Computed values

Within r²SCAN, Tb2Ge2O7 (terbium digermanate) (space group Fd-3m, #227) (metal: Mg) is found to have a reduction limit V_red (vs. Mg) of 1.54 V and a specific capacity for the first step of reduction by magnesium of 93 mAh/g.